reaction Rh(acac)(CO)2* → Rh(CH3C(O)CHC(CH2)O)(CO)2* + H* on Rh(111) precovered with 1.3 acac per nm², 1.57 nm² cell, acac: acetylacetonate; harmonic transition-state theory on rev-vdW-DF2 (remark: this method missed its lab check on clean surfaces' barriers; may be too fast, as any rise to the separated fragments isn't counted); log10 k_fwd (s⁻¹) at 200 °C 9.0; log10 k_fwd (s⁻¹) at 300 °C 9.6; log10 k_fwd (s⁻¹) at 400 °C 10.1; log10(reaction probability per collision from the gas) at 300 °C, site blocking by the layer ignored 0.0
fcc Ir(111) / one sheet of 2H-MoS2 / fcc Ir(111) junction, listed from the bottom up, matched at 4:3:4 surface cells, strained by up to 0.7%, each crystal's close-packed rows turned from the last one's by 30° then 30°, the two leads aligned, taking the sheet's zigzag rows; PBEsol with spin–orbit coupling + Landauer transport (remark: the same calculation in r2SCAN missed its lab check on sharp joins of pure metals; an idealized interface); RA 1.78 fΩ m²; mean electron reflectivity 76.3 %; Landauer conductance per unit area 0.4284 ×10¹⁵ S/m²
formation of Hacac* and Ir(acac)* from Ir(acac)2* and H* on Ir(211), Hacac: acetylacetone (enol), acac: acetylacetonate; harmonic transition-state theory on r2SCAN+rVV10//rev-vdW-DF2 (remark: the same calculation in rev-vdW-DF2 missed its lab check on barriers; the path may rise further; a lower path, on which other bonds change too, may exist; the barrier may be far too high, as the path may not begin at the reactant's lowest pose; only an estimate, as no saddle converged); log10 of the forward rate constant in s⁻¹ at 200 °C, per site at unit coverages -10.9; log10 of the forward rate constant in s⁻¹ at 300 °C, per site at unit coverages -6.9; log10 of the forward rate constant in s⁻¹ at 400 °C, per site at unit coverages -4.0; log10 of the reverse rate constant in s⁻¹ at 300 °C, per site at unit coverages -3.7
formation of neutral H and a weakly bound [GaH2(thf)]⁻ fragment cluster by DEA to GaH3(thf) in the gas phase, thf: tetrahydrofuran; PBE0-D3(BJ)//ωB97X-D3(BJ) (remark: not checked against measurements); thermodynamic threshold energy at 0 K 2.53 eV
Si27C18O45H54 model of organosilicate glass (SiCOH) with a methyl-to-silicon ratio of 2:3, one Ne atom, transition state with closest guest–host pair Ne···H at 2.45 Å, in one cell's bottleneck centred 1.91 Å from the nearest atom of the glass without the guest; r2SCAN+rVV10 (remark: the glass is a bond-switching model; a lower path may be missing); highest harmonic vibrational wavenumber of the guest in the rigid glass 130 cm-1; 2nd highest harmonic normal-mode frequency of the gas species with the glass network fixed 70 cm-1
gaseous C2HCl3, name: trichloroethylene; PBE0-D3(BJ)//ωB97X-D3(BJ) (remark: not checked against measurements); vertical detachment energy (VDE) of the anion 2.92 eV
elemental silicon, Zn_Si-Na_i associate, charge -1, atom: Si with 3 Si at 2.33 to 2.41 Å, 1 Zn at 2.45 Å and 1 Na at 2.72 Å, 2.4 Å from the defect; r2SCAN ΔSCF (remark: such values missed their lab check; one k-point can split like atoms by about 0.3 eV; the frozen core may make Si's shifts 10 to 20% too large); Si 2p core-level binding energy shift from the defect-free crystal -0.91 eV; initial-state contribution to the Si 2p core-level shift relative to the perfect crystal -0.87 eV; final-state contribution to the Si 2p core-level shift relative to the perfect crystal -0.04 eV
Si-alloyed polar Pca2₁ Hf0.5Zr0.5O2 with Si on 3.12% of cation sites, all stresses relaxed to zero, one SQS model Zr16Hf15SiO64, homogeneous (not domain-wall) switching with polar and spacer layers swapped; HSE06 on r2SCAN+rVV10 geometries (remark: another path to the same state is lower); theoretical E_g (at the transition state) 6.00 eV